With r2SCAN meta-GGA, we obtain for YPt2In5 in Immm an E_form of -0.6 eV/atom.